Computed values

A randomly substituted solid solution of CuAlxSc1−xO2 (x = 0.633) (#166) was studied in HSE06, where its gap from the valence-band maximum to the conduction-band edge at zone-boundary k = (0.5, 0, 0.5) equals 3.64 eV and its separation between the VBM and the conduction-band edge close to wave vector (0.46, 0, 1.02) equals 3.65 eV.
Within HSE06, V_Au in Au3ScO6 (#2) (1e Wyckoff site, (x, y, z) = (0.5, 0.5, 0)) is found to have a (1-/3-) defect level above the top of the valence band of 1.60 eV and a (1-/3-) defect level below the bottom of the conduction band of 0.94 eV.
Within r2SCAN, La2RhCuZn4 (001) (#38) (terminated by La over 2 Zn and Rh) is found to have a work function of 2.46 eV.
Ge_S in cubic ZnS was studied in HSE06, where its zero-phonon line (ZPL) for hole capture at q = -1 equals 1.99 eV, its reorganization energy for hole capture by the q = -1 defect equals 0.48 eV, its mean energy of the phonons coupled to hole capture by a centre of charge -1 equals 24 meV, its lower bound on the HR factor for hole capture at charge -1 equals 20.0, its classical barrier for nonradiative hole capture in charge state -1 equals 1.17 eV and its Eem (radiative h⁺ capture, initial charge -1) equals 1.51 eV.
Within r2SCAN+rVV10 with HSE06 band edges, Ni_Mg in ordered Mg0.25Hg0.75Se (#215) is found to have an unpaired electron number in the q = +1 state of 3 and an unpaired electron number in the q = 0 state of 2.
Within PBE0, a vacancy of In next to interstitial F in bixbyite In2O3 (Ia-3) (remark: v_In–F_i(0) can rearrange into a lower defect; the host may rearrange around v_In–F_i(0); v_In–F_i(-2) can rearrange into a lower defect; the host may rearrange around v_In–F_i(-2); v_In–F_i can rearrange into a lower defect) is found to have a (0/2-) defect level above the top of the valence band of 2.28 eV.
Nb on Th's site in Rb2SrThS4 (P2/m) was studied in HSE06, where its (1+/0) defect level above the top of the valence band equals 1.44 eV, its (1+/0) defect level below the bottom of the conduction band equals 1.77 eV, its (0/1-) defect level above the top of the valence band equals 2.54 eV and its (0/1-) defect level below the bottom of the conduction band equals 0.67 eV.
Experiment gives Ta2O5 (phase not stated) a formation enthalpy of -489 kcal/mol (298 K). Within r2SCAN, B-Ta2O5 is found to have a formation energy from the elements of -3.09 eV/atom.
Within r2SCAN+U, Sr2MoO4 (100) (#61) (terminated by half a plane of O over Sr2MoO2) is found to have a surface formation energy of 1.04 J/m2.
Within r2SCAN with HSE06 band edges, V_O in B1 CaO (under the most favorable growth conditions for the defect) (remark: further charges may be stable) is found to have a ΔEf(q = +2) with the Fermi energy at the VBM of -5.13 eV, a ΔEf(q = +1) with the Fermi energy at the VBM of -3.00 eV and a ΔEf(q = 0) with the Fermi energy at the VBM of 0.92 eV.
Within HSE06, V_O in Ca7NbSi4O17F (#7) (Wyckoff position 2a (0.64, 0.27, 0.18)) (remark: further charges may be stable) is found to have a (2+/1+) defect level above the top of the valence band of 3.36 eV, a (2+/1+) defect level below the bottom of the conduction band of 2.23 eV, a (1+/0) defect level above the top of the valence band of 4.32 eV and a (1+/0) defect level below the bottom of the conduction band of 1.27 eV.
Within HSE06, H_i-H_i in tetragonal GeO2 (remark: shallow levels aren't counted) is found to have a q (only stable state) of 2 e.